Calculated properties

Task: estimate the GFN1-xTB (tight binding) result for W₄SnS₃Se₇ in P3m1.
Answer: bulk modulus K 69 GPa